Calculated properties

| formula | space group | case | theory | remark | result |
|---|---|---|---|---|---|
| FeMoO4Cl | P4/nmm | sheet, 2 layers | HSE03 | not the ground state | electron affinity 6.4 eV |
| ordered Mg0.5Zn0.5Se | Pmc21 | P-for-Se substitution (site 2 of 2), 1/16 substitution | PET-OMat-S (machine-learned potential) | - | substitution energy 1.8 eV |